r2SCAN+rVV10 run on free-standing rutile (P42/mnm) SnO₂(101) slab with 6 cation layers, each face losing 1 O per 27 Å² and gaining 2 F for every O lost (remark: not checked against measurements) finished: out-of-plane distance between metal-ion layers 1 and 2, numbered from each free surface and averaged over the two = 2.631 Å, out-of-plane distance between metal-ion layers 2 and 3, numbered from each free surface and averaged over the two = 2.661 Å, out-of-plane distance between metal-ion layers 3 and 4, numbered from each free surface and averaged over the two = 2.651 Å
rev-vdW-DF2 run on acetylacetone (enol) adsorbed on Ir(111), with a quarter layer of O in fcc hollows (2×2), undissociated, 0.98 molecules/nm² (remark: not checked against measurements; a bond of the surface opens) finished: binding energy to the surface (negative if bound) = -1.34 eV
LAK run on ZrSn2 in Fddd, r2SCAN structure, axes a < b < c finished: G/A (ballistic) across (111) = 0.422 ×10¹⁵ S/m²
DFT (r2SCAN) run on a-InGaZnO (In:Ga:Zn = 4:1:1), O atom (bonded to 2 In and 1 Ga at 1.89 to 2.13 Å), non-defective cell, melt-quench realization 1 (remark: such values missed their lab check; a learned potential made the glass) finished: C_Q (e²qQ/h) of ¹⁷O = 5.74 MHz, EFG asymmetry parameter η = 0.11
r2SCAN+rVV10 run on Hf₀.₅Zr₀.₅O₂ + 18.8 at.% In (cation basis), orthorhombic Pbca, antipolar, with 4.69% of O sites empty to balance the dopant charge, fully relaxed Hf₁₃Zr₁₃In₆O₆₁ supercell, one special quasi-random structure (remark: not checked against measurements; the polar phase is strongly distorted; a more distorted form of the stress-free polar phase is lower) finished: energy relative to the polar o-phase (Pca2_1) = -23.8 meV per formula unit
ωB97M-V/C-PCM//B3LYP-D4 run on Si-O scission by HF₂⁻(aq) in Si(OH)₃-OSn(OH)₃ (Sn silicate cluster), with 3 extra explicit water molecules and 1 M etchant, via an associative route (remark: this method missed its lab check; includes the metal's uptake of water; the metal may hold too few waters; forms with a further bridge, which can be much lower, were left out) finished: ΔG(separated reactants → reactant complex) at 25 °C = -55.9 kJ mol⁻¹, Gibbs free energy change at 25 °C from the separated reactants to transition state 1 (Si-F bond-forming step) = -12.5 kJ mol⁻¹, Gibbs free energy of the first intermediate (adduct) relative to the separated reactants at 25 °C = -29.0 kJ mol⁻¹, ΔG(separated reactants → adduct Int2) at 25 °C = -32.7 kJ mol⁻¹, relative free energy of TS3 (3 H transfers, 25 °C, isolated reactants = 0) = -8.1 kJ mol⁻¹, free energy of adduct intermediate IM3 with respect to the isolated reactants at 25 °C = -46.7 kJ mol⁻¹
ωB97M-V//ωB97X-D3(BJ) run on Ag⁺ production from gas-phase AgS⁺ by loss of atomic sulfur (remark: not checked against measurements) finished: dissociation energy D_0 = 1.34 eV
DFT (LDA) run on tetragonal (P42/nmc) ZrO₂ co-doped with La on 12.5% and Si on 6.25% of the cation sites, with compensating vacancies on 3.12% of the O sites, fully relaxed Zr₂₆La₄Si₂O₆₂ supercell, one special quasi-random structure (remark: not checked against measurements; the tetragonal cell is distorted, and is tetragonal only on average) finished: theoretical band-gap energy (counting any defect levels) = 3.7 eV
HSE06-D3(BJ)//r2SCAN+rVV10 with a ωB97M-V cluster correction run on H-terminated Si(111) (one H per surface Si atom), etch step (*Si)GeHCl2 + HF(g) + H2O(g) → *SiH + GeHCl2F(g) + H2O(g) (HF breaking the last Ge-Si back bond, with H2O as the proton's relay), 1.15 nm² slab model (remark: not checked against measurements) finished: simultaneous adsorption energy of both reactant molecules (below zero when bound) = -0.76 eV, energy of the separated products relative to the separated reactants = 0.15 eV, final-state energy relative to the separated reactants (products still adsorbed) = -0.40 eV, energy change on desorption of both gaseous product molecules = 0.55 eV
PBE0-D3(BJ) run on gas-phase reaction AlMe2(OEt) → AlHMe2 + MeCHO (remark: not checked against measurements) finished: reaction enthalpy at 298 K = 205.0 kJ mol⁻¹, molar reaction entropy Δ_rS_m at 298 K and 1 bar = 157 J/(mol K)
transition-state theory on optB88-vdW//r2SCAN+rVV10 run on bare Cu(111) surface, SiH2I2 adsorbed on a full inhibitor layer of aniline (bound by aniline → C6H6N* + ½ H2; 5.4 per nm²), less one molecule per cell,, 1.48 nm² supercell, gas pressure 10 Pa (remark: not checked against measurements; with estimated vibrations) finished: log10 of the equilibrium site occupancy (fraction of sites) by the intact molecule at 400 °C, neglecting reactions = -10.0
DFT (r2SCAN) run on ZrN in Fm-3m, interstitial Cl, most stable site, Cl takes a site of N and pushes that atom out, Cl next to 4 N and 6 Zr, host N displaced off the lattice sites (remark: rough, from a coarse k-mesh) finished: relaxation volume ΔV_rel = 23.2 Å³
PBE0-D3(BJ) run on gas-phase reaction [Ga(NEtMe)]2 → 2 Ga(NEtMe) (remark: not checked against measurements) finished: reaction enthalpy for dissociation at 298 K = 86.3 kJ mol⁻¹, molar reaction entropy Δ_rS_m at 298 K and 1 bar = 193 J/(mol K)
harmonic transition-state theory on rev-vdW-DF2 run on CH₃C(CH₂)(O)C(CH)CH₂* → CH₃C(CH)(O)C(CH)CH₂* + H* on Ru(101̄1) (remark: this method missed its lab check on barriers) finished: lg(k_fwd/s⁻¹) at 200 °C = 7.5, lg(k_fwd/s⁻¹) at 300 °C = 8.5, lg(k_fwd/s⁻¹) at 400 °C = 9.2, log10 of the reverse reaction rate per site in s⁻¹ at unit coverages and 300 °C = 7.4
ωB97M-V//ωB97X-D3(BJ) run on gas-phase reaction HfI4 + B(OH)(OSiH3)2 → Hf(OB(OSiH3)2)I3 + HI, second reactant: a molecular model of boron's hydroxyl; surface modeled: silica (remark: not checked against measurements; another of the model's groups binds in the highest saddle, which may lie too low) finished: enthalpic barrier at 298 K from infinitely separated reactants along the singlet reaction path = 1.9 kJ mol⁻¹
r2SCAN ΔSCF on r2SCAN+rVV10 geometries run on hydroxylated (1̄11) surface of monoclinic HfO₂ with 2.3 terminal and 2.3 bridging OH groups per nm², C atom (bonded to 3 H and S) of intact adsorbed MeSO3H, adsorbed at an areal density of 0.76/nm² (remark: not checked against measurements; at best metastable, as a reacted form is lower) finished: C 1s core-electron binding energy shift (ΔCEBE) from C attached to 3 H and one S in gaseous MsOH = 0.10 eV, initial-state part of the C 1s shift (relative to C bonded to 3 H and S in gaseous MeSO3H) = 1.09 eV, final-state (screening) part of the C 1s shift (relative to C bonded to 3 H and S in gaseous MeSO3H) = -0.99 eV